Calculated properties

Within PET-OMat-S+D3(BJ) (machine-learned potential), Ga6AlBN4As4 in P1 is found to have a volume of 16 Å³ per atom.
Ti3Ni5Al4 in #25 was studied in DFT (r2SCAN) (remark: doubtful: it includes the strain energy of another functional's geometry), where its formation energy equals -0.5 eV per atom.
TiZr2S5Se in #8 (biaxially strained by -0.75% in the (001) plane) was studied in r2SCAN+D3(BJ), where its median energy of the optical transitions equals 3.198 eV, its energy relative to the unstrained cell equals 0.798 meV/atom and its mean in-plane stress, positive in tension equals -0.671 GPa.
Within DFT (r2SCAN), Au2SnSb in #187 is found to have a volume of 23 Å³ per atom.
Within DFT (r2SCAN), Pd7Ge in #225 is found to have a formation energy of -0.2 eV per atom.
AuGaSTe in #156 was studied in DFT (LDA) (remark: doubtful: it includes the strain energy of another functional's geometry), where its formation energy equals -0.1 eV per atom.
Within hybrid DFT (HSE06), BiGaWO6 in P312 (remark: doubtful: two programs disagree under PBEsol) is found to have a calculated smallest direct gap of 2.885 eV.
HfPd4Sn3 in #166 was studied in PET-OMAD-S (machine-learned potential), where its lowest optical phonon at the zone centre (negative if imaginary) equals 37.97 cm⁻¹.